Calculated properties

- clean Pt(111) surface after uptake of 5.0 Br atoms/nm², reaction Br(g) → Br(surface), 0.80 nm² cell: r²SCAN+rVV10 (remark: this method missed its lab check; r2SCAN+rVV10's magnetism here may be an artefact) mean energy change of the reaction on going from zero to this coverage -2.80 eV
- silicon (111), monolayer chlorine-terminated (one Cl per top Si atom), after 2.6 Cl per nm² are replaced by fluorine, reaction Cl(surface) + 1/2 F2(g) → F(surface) + 1/2 Cl2(g), 1.15 nm² cell: r²SCAN+rVV10 (remark: this method missed its lab check on metals) mean energy change of the reaction on going from zero to this coverage -2.03 eV